First-principles data

Calculations on CuY3N2S2 [P-4m2] with GGA-PBEsol yield a ΔEf of -1.35 eV atom⁻¹. Calculations on magnesium zinc aluminum oxide (MgZn2Al2O6) [R3m] with optB88-vdW yield a ΔEf of -2.72 eV atom⁻¹. With WC, we obtain for Ga2SeSTe [Cc] (remark: doubtful: it includes the strain energy of another functional's geometry) a ΔEf of -0.50 eV atom⁻¹. Calculations on intermetallic AuCu6Zn [P4/mmm] with optB88-vdW (remark: doubtful: it includes the strain energy of another functional's geometry) yield a ΔEf of -0.03 eV atom⁻¹.